First-principles data

OsTe2 in Pnnm | r2SCAN | shear modulus μ 85.4 GPa | modulus of elasticity in tension 210 GPa